Simulation summary

According to HSE06, the (B_C + Mg_C) complex in diamond (carbon) (charge +1, spin 1, about C3v symmetry, nucleus: C with 4 C at 1.50 to 1.56 Å, 1.5 Å from the atom with the most spin, mean of 6 alike) has an isotropic ¹³C hyperfine coupling constant of -5.84 MHz, a dipolar part of the ¹³C hyperfine interaction, (A∥ − A_iso)/2 of 1.47 MHz, a Voronoi atomic spin population ρ of 0.011 electrons, an atomic s spin population ρs (PAW sphere) of -0.002 electrons and a spin-up minus spin-down p occupation in the atom's PAW sphere of 0.003 electrons.

According to HSE06, Cd on Si's site in 4H-SiC (P63mc) (4H polytype, charge -1, spin 1/2, on the hexagonal site of Si, about C1 symmetry, nucleus: C with 3 Si at 1.84 to 1.85 Å and 1 Cd at 2.22 Å, with the most spin) has an isotropic ¹³C hyperfine coupling constant of 42.4 MHz, a dipolar part of the ¹³C hyperfine interaction, (A∥ − A_iso)/2 of 43.0 MHz, a Voronoi atomic spin population ρ of 0.449 electrons, an atomic s spin population ρs (PAW sphere) of 0.014 electrons and a spin-up minus spin-down p occupation in the atom's PAW sphere of 0.243 electrons.

At the HSE06 level, the (C_O + Hf_Al) complex in alpha-aluminium oxide (R-3c) (charge 0, spin 1/2, about C1 symmetry, nucleus: C with 3 Al at 1.91 to 2.01 Å and 1 Hf at 2.05 Å, part of the defect and with the most spin) shows an isotropic ¹³C hyperfine coupling constant of 51.1 MHz, a dipolar part of the ¹³C hyperfine interaction, (A∥ − A_iso)/2 of 64.7 MHz, a Voronoi atomic spin population ρ of 0.738 electrons, an atomic s spin population ρs (PAW sphere) of 0.020 electrons and a spin-up minus spin-down p occupation in the atom's PAW sphere of 0.368 electrons.